First-principles data

Calculations on SiH2(NHtBu)2 adsorbed on bare Pd(111) (coverage 0.61 per nm², reacted: split into SiC8H20N2 (on Pd) and 2 × H (on Pd), 2 Si-H bonds opened) with r²SCAN+rVV10 yield a net Bader charge on the adsorbate's original atoms of 0.83 e and a work function change on adsorption of -1.18 eV.

With r²SCAN+rVV10, we obtain for HBr adsorption on GaN(0001) with F coverage of three quarters relative to the top Ga atoms (coverage 0.95 per nm², reacted: split into Br (on Ga) and H (on F), 1 Br-H bond opened) (remark: the slab has an unscreened polarization field) a net Bader charge on the adsorbate's original atoms of 0.27 e and a vacuum level shift on adsorption of -0.37 eV.